O2 molecule at an interstitial site in amorphous InGaZnO with an In:Ga:Zn ratio of 1:1:2 by HSE06 (relaxed in HSE06) (remark: a learned potential made the glass; not checked against measurements; it may sooner change its charge at most sites; a lower hop is often missed; one hop doesn't show how mobile it is; the sites that gave a value needn't be typical) -> standard deviation of the lowest single-hop O2 migration barrier over void-adjacent sites in charge state 0 0.47 eV